cubic ZrO2 in Fm-3m was studied in PBEsol, where its crystallographic density Dx equals 6.290 g/cc, its average distance from each atom to its closest neighbor equals 2.194 Å, its length of lattice vector a equals 5.067 Å and its shortest interatomic distance involving Zr equals 2.194 Å. Experiment gives it a density of 5.89 g/cm³ (cubic, single crystal, synthetic gem cubic zirconia) and a = 5.065 Å (cubic).
Within r2SCAN, PtRh3Cu2Al10 in Amm2 is found to have a crystallographic density Dx of 6.723 g/cc, an average distance from each atom to its closest neighbor of 2.548 Å, a length of lattice vector a of 5.877 Å, a unit cell dimension b of 6.812 Å, a length of lattice vector c of 11.11 Å and a mean bond length between the Rh site and its 12 nearest neighbours of 2.708 Å.
Within r2SCAN, Zn3Hg4STe6 in R3m is found to have a crystallographic density Dx of 6.840 g/cc, an average distance from each atom to its closest neighbor of 2.678 Å, a length of lattice vector a of 4.440 Å, a length of lattice vector c of 76.61 Å and a mean bond length between the Zn site and its 4 nearest neighbours of 2.658 Å.
NaAuH2S2 in Pm was studied in r2SCAN, where its crystallographic density Dx equals 4.540 g/cc, its average distance from each atom to its closest neighbor equals 1.751 Å, its length of lattice vector a equals 3.854 Å, its unit cell dimension b equals 4.390 Å, its length of lattice vector c equals 6.187 Å and its angle β between the conventional lattice vectors a and c equals 91.21 deg.
Within PBEsol, Nb3Cr5C4 in P4mm (collinear AFM, moments changing sign from one (110) plane to the next) is found to have a crystallographic density Dx of 7.397 g/cc and an average distance from each atom to its closest neighbor of 1.985 Å.
NaAgCrO4 in I-4 was studied in HSE06, where its crystallographic density Dx equals 3.287 g/cc, its average distance from each atom to its closest neighbor equals 1.833 Å, its length of lattice vector a equals 5.466 Å, its length of lattice vector c equals 8.349 Å and its mean bond length between the Na site and its 4 nearest neighbours equals 2.316 Å.
Within PBEsol, Pt2PdFe9 in P4/mmm is found to have a crystallographic density Dx of 11.18 g/cc, an average distance from each atom to its closest neighbor of 2.592 Å, a length of lattice vector a of 3.672 Å, a length of lattice vector c of 11.01 Å and a mean bond length between the Pt site and its 8 nearest neighbours of 2.597 Å.
Within r2SCAN, Ir4Al5 in P-1 is found to have a crystallographic density Dx of 11.60 g/cc, an average distance from each atom to its closest neighbor of 2.507 Å, a length of lattice vector a of 4.013 Å, a unit cell dimension b of 5.707 Å, a length of lattice vector c of 6.411 Å and a mean bond length between the Ir site and its 12 nearest neighbours of 2.804 Å.
Within r2SCAN+D3(BJ), TeS2 in P-3m1 is found to have a crystallographic density Dx of 4.355 g/cc, an average distance from each atom to its closest neighbor of 2.677 Å, a length of lattice vector a of 3.789 Å, a length of lattice vector c of 5.880 Å and a shortest interatomic distance involving Te of 2.677 Å.
Within r2SCAN, Ba9Te2SeC9 in P-62m is found to have a crystallographic density Dx of 4.716 g/cc, an average distance from each atom to its closest neighbor of 2.353 Å, a length of lattice vector a of 8.143 Å, a length of lattice vector c of 10.29 Å and an avg. 1NN shell distance (Ba site) of 3.200 Å.
Within r2SCAN, A15 Ta3Au (-1.2% strain applied along the [110] axis) is found to have a crystallographic density Dx of 17.37 g/cc, an average distance from each atom to its closest neighbor of 2.679 Å, a shortest Ta–neighbor distance in the first coordination shell of 2.602 Å, a longest center-to-vertex distance in the Ta coordination polyhedron of 3.224 Å and a mean transverse normal strain of 0.467 %.
Within HSE06+D3, GeH3Br in Cmc21 is found to have a crystallographic density Dx of 2.767 g/cc, an average distance from each atom to its closest neighbor of 1.683 Å, a length of lattice vector a of 7.397 Å, a unit cell dimension b of 5.817 Å, a length of lattice vector c of 8.679 Å and a mean bond length between the Ge site and its 3 nearest neighbours of 1.516 Å.